With PBEsol+DMFT at 600 K with a fixed double counting, paramagnetic, we obtain for Nb<sub>4</sub>FeP [P4/mcc] (double counting: fixed, bands: pbesol, kelvin: 600) a DMFT-calculated electronic gap of the paramagnet of 0.0 eV, a mass enhancement m*/m from DFT+DMFT of 1.15, an electronic specific heat coefficient γ per formula unit from dynamical mean-field theory of 17.4 mJ/(mol K²), a largest long-lived local moment along one axis in paramagnetic DMFT of 0.25 μB and a largest equal-time local moment along one axis in DMFT of 1.78 μB. Calculations on BaNiIr<sub>2</sub> [R3m] with PBEsol+DMFT at 600 K with a fixed double counting, paramagnetic yield a DMFT-calculated electronic gap of the paramagnet of 0.0 eV, a mass enhancement m*/m from DFT+DMFT of 1.22, an electronic specific heat coefficient γ per formula unit from dynamical mean-field theory of 24.4 mJ/(mol K²), a largest equal-time local moment along one axis in DMFT of 1.01 μB and a largest long-lived local moment along one axis in paramagnetic DMFT of 0.22 μB. Calculations on Fe3Pt5 [Ibam] with r2SCAN+DMFT at 600 K with a fixed double counting, paramagnetic yield a DMFT-calculated electronic gap of the paramagnet of 0.0 eV, a largest equal-time local moment along one axis in DMFT of 2.88 μB and a largest long-lived local moment along one axis in paramagnetic DMFT of 2.66 μB. Calculations on WMn<sub>2</sub>B<sub>4</sub> [Immm] with r2SCAN+DMFT at 600 K with a fixed double counting, paramagnetic yield a DMFT-calculated electronic gap of the paramagnet of 0.0 eV, a largest equal-time local moment along one axis in DMFT of 2.23 μB and a largest long-lived local moment along one axis in paramagnetic DMFT of 1.28 μB. With r2SCAN+DMFT at 600 K with a fixed double counting, paramagnetic, we obtain for Sc<sub>5</sub>ZrCo<sub>4</sub> [P4/mmm] a DMFT-calculated electronic gap of the paramagnet of 0.0 eV, a mass enhancement m*/m from DFT+DMFT of 1.20, an electronic specific heat coefficient γ per formula unit from dynamical mean-field theory of 27.3 mJ/(mol K²), a largest equal-time local moment along one axis in DMFT of 1.39 μB and a largest long-lived local moment along one axis in paramagnetic DMFT of 0.30 μB. Calculations on L21 Co<sub>2</sub>NbGa (double counting: fixed, kelvin: 600) with r2SCAN+DMFT at 600 K with a fixed double counting, paramagnetic yield a DMFT-calculated electronic gap of the paramagnet of 0.0 eV. With PBEsol+DMFT at 600 K with a fixed double counting, paramagnetic, we obtain for MnCuAl2 [P4/mmm] a DMFT-calculated electronic gap of the paramagnet of 0.0 eV, a largest equal-time local moment along one axis in DMFT of 2.92 μB and a largest long-lived local moment along one axis in paramagnetic DMFT of 2.51 μB. With r2SCAN+DMFT at 600 K with a fixed double counting, paramagnetic, we obtain for CaCu<sub>3</sub>Ru<sub>4</sub>O<sub>12</sub> [Im-3] (double counting: fixed, kelvin: 600) a DMFT-calculated electronic gap of the paramagnet of 0.0 eV. With PBEsol+DMFT at 600 K with a fixed double counting, paramagnetic, we obtain for MnFe<sub>4</sub>Ga [P3m1] (double counting: fixed, bands: pbesol, kelvin: 600) a DMFT-calculated electronic gap of the paramagnet of 0.0 eV, a largest long-lived local moment along one axis in paramagnetic DMFT of 2.94 μB and a largest equal-time local moment along one axis in DMFT of 3.25 μB. With PBEsol+DMFT at 600 K with a fixed double counting, paramagnetic, we obtain for V<sub>6</sub>Mo<sub>5</sub>Ir [Immm] a DMFT-calculated electronic gap of the paramagnet of 0.0 eV, a mass enhancement m*/m from DFT+DMFT of 1.14, an electronic specific heat coefficient γ per formula unit from dynamical mean-field theory of 17.4 mJ/(mol K²), a largest equal-time local moment along one axis in DMFT of 1.80 μB and a largest long-lived local moment along one axis in paramagnetic DMFT of 0.10 μB. With PBEsol+DMFT at 600 K with a fixed double counting, paramagnetic, we obtain for V<sub>3</sub>W<sub>3</sub>Si<sub>2</sub> [Pmm2] (double counting: fixed, bands: pbesol, kelvin: 600) a DMFT-calculated electronic gap of the paramagnet of 0.0 eV, a mass enhancement m*/m from DFT+DMFT of 1.14, an electronic specific heat coefficient γ per formula unit from dynamical mean-field theory of 8.5 mJ/(mol K²), a DMFT local moment m<sub>loc</sub> on long timescales of 0.11 μB and an instantaneous local moment (DFT+DMFT) of 1.833 μB. With PBEsol+DMFT at 600 K with a fixed double counting, paramagnetic, we obtain for Li<sub>2</sub>La<sub>2</sub>Co<sub>15</sub> [R-3m] a DMFT-calculated electronic gap of the paramagnet of 0.0 eV, a mass enhancement m*/m from DFT+DMFT of 2.25, an electronic specific heat coefficient γ per formula unit from dynamical mean-field theory of 329.9 mJ/(mol K²), a largest equal-time local moment along one axis in DMFT of 1.61 μB and a largest long-lived local moment along one axis in paramagnetic DMFT of 0.78 μB. With PBEsol+DMFT at 600 K with a fixed double counting, paramagnetic, we obtain for LaVGe<sub>3</sub> [P6<sub>3</sub>/mmc] a DMFT-calculated electronic gap of the paramagnet of 0.0 eV, a mass enhancement m*/m from DFT+DMFT of 1.47, an electronic specific heat coefficient γ per formula unit from dynamical mean-field theory of 10.2 mJ/(mol K²), a largest equal-time local moment along one axis in DMFT of 2.02 μB and a largest long-lived local moment along one axis in paramagnetic DMFT of 0.64 μB. Calculations on Mn<sub>3</sub>C [Pnma] with r2SCAN+DMFT at 600 K with a fixed double counting, paramagnetic yield a DMFT-calculated electronic gap of the paramagnet of 0.0 eV, a largest equal-time local moment along one axis in DMFT of 2.43 μB and a largest long-lived local moment along one axis in paramagnetic DMFT of 1.32 μB. With PBEsol+DMFT at 600 K with a fixed double counting, paramagnetic, we obtain for V<sub>6</sub>Mo<sub>5</sub>Rh [Immm] a DMFT-calculated electronic gap of the paramagnet of 0.0 eV, a mass enhancement m*/m from DFT+DMFT of 1.15, an electronic specific heat coefficient γ per formula unit from dynamical mean-field theory of 19.0 mJ/(mol K²), a largest equal-time local moment along one axis in DMFT of 1.82 μB and a largest long-lived local moment along one axis in paramagnetic DMFT of 0.10 μB. With PBEsol+DMFT at 600 K with a fixed double counting, paramagnetic, we obtain for Heusler Co<sub>2</sub>TiSn [Fm-3m] a DMFT-calculated electronic gap of the paramagnet of 0.0 eV, a mass enhancement m*/m from DFT+DMFT of 2.07, an electronic specific heat coefficient γ per formula unit from dynamical mean-field theory of 26.1 mJ/(mol K²), a largest equal-time local moment along one axis in DMFT of 1.59 μB and a largest long-lived local moment along one axis in paramagnetic DMFT of 0.60 μB. With r2SCAN+DMFT at 600 K with a fixed double counting, paramagnetic, we obtain for VCo [Pm-3m] a DMFT-calculated electronic gap of the paramagnet of 0.0 eV, a largest equal-time local moment along one axis in DMFT of 1.93 μB and a largest long-lived local moment along one axis in paramagnetic DMFT of 0.67 μB. With PBEsol+DMFT at 600 K with a fixed double counting, paramagnetic, we obtain for TaCo2Ni [R-3m] (double counting: fixed, kelvin: 600) a DMFT-calculated electronic gap of the paramagnet of 0.0 eV, a mass enhancement m*/m from DFT+DMFT of 1.50, an electronic specific heat coefficient γ per formula unit from dynamical mean-field theory of 13.6 mJ/(mol K²), a largest long-lived local moment along one axis in paramagnetic DMFT of 0.20 μB and a largest equal-time local moment along one axis in DMFT of 1.44 μB. With r2SCAN+DMFT at 600 K with a fixed double counting, paramagnetic, we obtain for Hf<sub>2</sub>NiGa<sub>3</sub> [Cm] a DMFT-calculated electronic gap of the paramagnet of 0.0 eV, a mass enhancement m*/m from DFT+DMFT of 1.07, an electronic specific heat coefficient γ per formula unit from dynamical mean-field theory of 5.7 mJ/(mol K²), a largest equal-time local moment along one axis in DMFT of 1.01 μB and a largest long-lived local moment along one axis in paramagnetic DMFT of 0.05 μB. Calculations on orthorhombic TiNiSi [Pnma] with PBEsol+DMFT at 600 K with a fixed double counting, paramagnetic yield a DMFT-calculated electronic gap of the paramagnet of 0.0 eV, an instantaneous local moment (DFT+DMFT) of 1.628 μB and a DMFT local moment m<sub>loc</sub> on long timescales of 0.09 μB. Calculations on LiV<sub>2</sub>N<sub>3</sub> [P6<sub>3</sub>/mcm] (double counting: fixed, bands: r2scan, kelvin: 600) with r2SCAN+DMFT at 600 K with a fixed double counting, paramagnetic yield a DMFT-calculated electronic gap of the paramagnet of 0.0 eV, a mass enhancement m*/m from DFT+DMFT of 1.34, an electronic specific heat coefficient γ per formula unit from dynamical mean-field theory of 11.9 mJ/(mol K²), a largest long-lived local moment along one axis in paramagnetic DMFT of 0.28 μB and a largest equal-time local moment along one axis in DMFT of 1.66 μB. With PBEsol+DMFT at 600 K with a fixed double counting, paramagnetic, we obtain for Tm6Ni2Hg [Immm] (remark: 4f levels left out; 4f moments left out) a DMFT-calculated electronic gap of the paramagnet of 0.0 eV, a mass enhancement m*/m from DFT+DMFT of 1.03, an electronic specific heat coefficient γ per formula unit from dynamical mean-field theory of 20.0 mJ/(mol K²), a largest equal-time local moment along one axis in DMFT of 1.01 μB and a largest long-lived local moment along one axis in paramagnetic DMFT of 0.03 μB. With PBEsol+DMFT at 600 K with a fixed double counting, paramagnetic, we obtain for fct CoPt a DMFT-calculated electronic gap of the paramagnet of 0.0 eV, a mass enhancement m*/m from DFT+DMFT of 2.98, an electronic specific heat coefficient γ per formula unit from dynamical mean-field theory of 41.6 mJ/(mol K²), a largest equal-time local moment along one axis in DMFT of 1.83 μB and a largest long-lived local moment along one axis in paramagnetic DMFT of 1.35 μB. In the lab, CoPt (phase not stated) shows a band gap of 0 eV (metallic, no gap). With r2SCAN+DMFT at 600 K with J = 0.91 eV and a fixed double counting, paramagnetic, we obtain for W2MnB2 [P4/mbm] (j: 0.91, double counting: fixed, bands: r2scan, kelvin: 600) a DMFT-calculated electronic gap of the paramagnet of 0.0 eV and a largest equal-time local moment along one axis in DMFT of 2.604 μB. Calculations on Mn<sub>2</sub>Ni [I4/mmm] with PBEsol+DMFT at 600 K with a fixed double counting, paramagnetic yield a DMFT-calculated electronic gap of the paramagnet of 0.0 eV, a largest equal-time local moment along one axis in DMFT of 3.66 μB and a largest long-lived local moment along one axis in paramagnetic DMFT of 3.49 μB. Calculations on Ti<sub>10</sub>Al<sub>3</sub>Sb<sub>3</sub> [P-62m] with r2SCAN+DMFT at 600 K with a fixed double counting, paramagnetic yield a DMFT-calculated electronic gap of the paramagnet of 0.0 eV, a mass enhancement m*/m from DFT+DMFT of 1.24, an electronic specific heat coefficient γ per formula unit from dynamical mean-field theory of 31.0 mJ/(mol K²), a largest equal-time local moment along one axis in DMFT of 1.65 μB and a largest long-lived local moment along one axis in paramagnetic DMFT of 0.18 μB. With PBEsol+DMFT at 600 K with a fixed double counting, paramagnetic, we obtain for monoclinic NiCo<sub>2</sub>Se<sub>4</sub> a DMFT-calculated electronic gap of the paramagnet of 0.0 eV, a mass enhancement m*/m from DFT+DMFT of 1.49, an electronic specific heat coefficient γ per formula unit from dynamical mean-field theory of 16.1 mJ/(mol K²), a largest equal-time local moment along one axis in DMFT of 1.37 μB and a largest long-lived local moment along one axis in paramagnetic DMFT of 0.28 μB. Calculations on LuMnSn<sub>2</sub> [Pbam] (double counting: fixed, kelvin: 600) with PBEsol+DMFT at 600 K with a fixed double counting, paramagnetic yield a DMFT-calculated electronic gap of the paramagnet of 0.0 eV, a largest long-lived local moment along one axis in paramagnetic DMFT of 3.24 μB and a largest equal-time local moment along one axis in DMFT of 3.46 μB. With PBEsol+DMFT at 600 K with a fixed double counting, paramagnetic, we obtain for Zr<sub>3</sub>V<sub>4</sub>Fe<sub>2</sub> [P-1] a DMFT-calculated electronic gap of the paramagnet of 0.0 eV, a mass enhancement m*/m from DFT+DMFT of 1.37, an electronic specific heat coefficient γ per formula unit from dynamical mean-field theory of 31.1 mJ/(mol K²), a largest equal-time local moment along one axis in DMFT of 1.94 μB and a DMFT local moment m<sub>loc</sub> on long timescales of 0.61 μB. Calculations on LaCoGeN [P4/nmm] with r2SCAN+DMFT at 600 K with a fixed double counting, paramagnetic yield a DMFT-calculated electronic gap of the paramagnet of 0.0 eV, a mass enhancement m*/m from DFT+DMFT of 1.23, an instantaneous local moment (DFT+DMFT) of 1.384 μB and a DMFT local moment m<sub>loc</sub> on long timescales of 0.14 μB. Calculations on WTc2Si [Fm-3m] with r2SCAN+DMFT at 600 K with a fixed double counting, paramagnetic yield a DMFT-calculated electronic gap of the paramagnet of 0.0 eV, a mass enhancement m*/m from DFT+DMFT of 1.08, an electronic specific heat coefficient γ per formula unit from dynamical mean-field theory of 2.7 mJ/(mol K²) and an instantaneous local moment (DFT+DMFT) of 1.596 μB. Calculations on HfZr<sub>2</sub>Ni [Cmcm] with PBEsol+DMFT at 600 K with a fixed double counting, paramagnetic yield a DMFT-calculated electronic gap of the paramagnet of 0.0 eV, a mass enhancement m*/m from DFT+DMFT of 1.02, an electronic specific heat coefficient γ per formula unit from dynamical mean-field theory of 11.4 mJ/(mol K²), a largest equal-time local moment along one axis in DMFT of 1.05 μB and a largest long-lived local moment along one axis in paramagnetic DMFT of 0.02 μB.